DFT results

DFT-LDA predicts that ReNi2Zn (Pmmm) has a computed band gap of 0.00 eV.